Simulation summary

According to hybrid DFT (HSE06), a 2D sheet of tungsten ditelluride has an EA of 3.30 eV.
According to DFT (PBEsol), a neutral Cu interstitial in TlInS2-II [R-3m] (28-atom cell) has a largest displacement of a host atom of 0.700 Å.